PBEsol run on Ta₂NbV₃N₆ (space group #174), +2% biaxial strain in the (0001) plane finished: energy relative to the unstrained cell = 16.84 meV/atom, mean in-plane stress, positive in tension = 12.98 GPa
PBEsol run on ordered In₀.₆Ga₀.₄P₀.₆As₀.₄ (space group #44), +1% biaxial strain in the (001) plane finished: energy relative to the unstrained cell = 1.356 meV/atom, mean in-plane stress, positive in tension = 0.929 GPa
MACE-MPA-0 (machine-learned potential) run on EuCo2Si2 (space group I4/mmm), -1% biaxial strain in the (001) plane finished: energy relative to the unstrained cell = 2.060 meV/atom, mean in-plane stress, positive in tension = -2.094 GPa
PET-OMAD-S (machine-learned potential) run on ordered Ga₀.₇₅Al₀.₂₅N (space group #215), +1% uniaxial strain along [111] finished: energy relative to the unstrained cell = 1.153 meV/atom, uniaxial stress, positive in tension = 3.378 GPa
Tersoff (force field) run on ordered Ge₀.₂Si₀.₈ (space group #160), +2% uniaxial strain along [0001] finished: energy relative to the unstrained cell = 4.179 meV/atom, uniaxial stress, positive in tension = 3.256 GPa
PET-OMat-S (machine-learned potential) run on FeAsS (space group #14), -2% biaxial strain in the (100) plane finished: energy relative to the unstrained cell = 14.82 meV/atom, mean in-plane stress, positive in tension = -8.494 GPa
PBE+SOC run on cubic CsPbBr₃ (space group #221), +0.75% shear strain between [001] and [110] finished: energy relative to the unstrained cell = 0.032 meV/atom, shear stress = 0.031 GPa
MACE-MPA-0+D3(BJ) (machine-learned potential) run on ordered Sc₀.₅Al₀.₅N (space group #12), +1.6% biaxial strain in the (010) plane, other dimensions held finished: energy relative to the unstrained cell = 8.599 meV/atom, mean in-plane stress, positive in tension = 8.444 GPa
PET-OMAD-S (machine-learned potential) run on HfPtGe2 (space group Pmn21), +2% biaxial strain in the (001) plane, other dimensions held finished: energy relative to the unstrained cell = 12.36 meV/atom, mean in-plane stress, positive in tension = 5.393 GPa
MACE-MPA-0 (machine-learned potential) run on In₂GaSb₃ (space group #156), +3% biaxial strain in the (0001) plane, other dimensions held finished: energy relative to the unstrained cell = 18.27 meV/atom, mean in-plane stress, positive in tension = 2.679 GPa
PBEsol run on Ba₅In₄S₇Te₄ (space group #44), +1% biaxial strain in the (001) plane finished: energy relative to the unstrained cell = 1.240 meV/atom, mean in-plane stress, positive in tension = 0.680 GPa
PET-OMat-S (machine-learned potential) run on monoclinic Nb₆C₅, -1.2% uniaxial strain along [100] finished: energy relative to the unstrained cell = 1.874 meV/atom, uniaxial stress, positive in tension = -4.028 GPa